{"formula": "Ni₅Au₂", "sg": "C2/m", "case": "-3% isotropic strain within the (001) plane", "xc": "MACE-MPA-0 (machine-learned potential)", "strain energy [meV atom⁻¹]": 17.17, "⟨σ∥⟩ (tension positive) [GPa]": -7.241}
{"formula": "In4Se3S", "sg": "P3m1", "xc": "r2SCAN+D4", "remark": "doubtful: it includes the strain energy of another functional's geometry", "formation energy [eV/atom]": -0.68}
{"formula": "AgGaS₂", "sg": "P3m1", "xc": "r2SCAN+D3(BJ)", "formation energy [eV/atom]": -0.23, "experiment": "AgGaS2 (I-42d): formation enthalpy -302.8 kJ/mol, or -0.7846 eV/atom (298 K, EMF)"}
{"formula": "CdZn₆O₇", "sg": "R3m", "xc": "rev-vdW-DF2", "calculated minimum direct band gap [eV]": 0.196}
{"formula": "Pb₂HfRuO₆", "sg": "I4/m", "xc": "MACE-MPA-0 (machine-learned potential)", "remark": "without LO-TO splitting", "top zone-centre optical mode [cm^-1]": 721}
{"formula": "Eu₃In₄Ge", "sg": "I4/mcm", "xc": "PBE+U", "maximum local spin moment [μ_B]": 6.740}
{"formula": "GeSi₉", "sg": "Imm2", "xc": "PBE", "remark": "doubtful: it includes the strain energy of another functional's geometry", "formation energy [eV/atom]": 0.01}
{"formula": "MgSnO₃", "sg": "P4mm", "xc": "LDA", "volumetric mass density [g/cm³]": 4.798, "lattice parameter a [Å]": 3.693, "lattice constant c [Å]": 4.848}